First-principles data

According to r²SCAN, TiVN (titanium vanadium nitride) (#129) has a shear modulus G of 140 GPa and a modulus of elasticity of 351 GPa.